1. Mg2MnPd5 (Pbam): r²SCAN formation energy per atom -0.58 eV/atom
2. Sc2Mg2Ti (I4/mmm): r²SCAN formation energy per atom -0.02 eV/atom
3. CaPd2As2 (I4/mmm): r²SCAN formation energy per atom -0.80 eV/atom
4. cubic perovskite BaMoO3 (Pm-3m): GGA-PBEsol formation energy per atom -2.52 eV/atom; vs experiment: formation enthalpy -1234 kJ/mol
5. garnet-type Sr3Y2Ge3O12: HSE06 formation energy per atom -2.76 eV/atom
6. Sc3Al5O12 (Ia-3d): HSE06+D3 formation energy per atom -3.42 eV/atom
7. Ba2CuOsO6 (I4/mmm): r²SCAN formation energy per atom -1.95 eV/atom
8. Ho5Pt2Te2 (Cmce): HSE06 formation energy per atom -1.36 eV/atom